First-principles data

Calculations on an Al_As center in aluminum arsenide (charge +4, atom: As with 5 Al at 2.47 to 2.64 Å, 2.6 Å from the defect) with r2SCAN ΔSCF (remark: such values missed their lab check; one k-point can split like atoms by about 0.3 eV; less sure, as charge may have moved towards the hole) yield a core-level As 3d binding-energy shift (relative to the perfect crystal) of 1.64 eV and a final-state (screening) part of the As 3d shift (relative to the perfect crystal) of -0.18 eV.
Calculations on O_As-Sn_Ga in gallium arsenide (charge 0, atom: As with 3 Ga at 2.43 to 2.44 Å and 1 Sn at 2.67 Å, 2.7 Å from the defect) with r2SCAN ΔSCF (remark: such values missed their lab check; one k-point can split like atoms by about 0.3 eV) yield a core-level As 3d binding-energy shift (relative to the perfect crystal) of -0.16 eV, an initial-state part of the As 3d shift (relative to the perfect crystal) of -0.10 eV and a final-state (screening) part of the As 3d shift (relative to the perfect crystal) of -0.06 eV.